DFT results

hydroxylated α-cristobalite SiO2(101) (single silanols, 4.9 OH/nm²), band of the O-H stretch of OH bonded to Hf (the 2nd highest in wavenumber of 3 such; one mode per cell) at the reacting site before the step Hf-O-H* + GaMe3 → Hf-O-GaMe2* + CH4 (earlier: HfCl4 binds at O-H and loses Cl as HCl, then H2O replaces the grafted group's Cl with OH, releasing HCl (three times)), computational cell 1.6 nm² in area / GGA-PBEsol / average length of the bonds undergoing the stretching vibration 0.969 Å